Calculated properties

harmonic transition-state theory on RPBE//rev-vdW-DF2 gives the reaction CH3CH2I* → CH2CH2I* + H* on Ru(0001) precovered with 1.9 (MeCp) per nm² (1.59 nm² cell) (remark: any barrier to entering the layer is left out; the saddle is mainly another motion than the bond's breaking; further bonds break past the saddle) a log10 of the reactive sticking coefficient at 300 °C, neglecting site blocking by the layer of -5.8.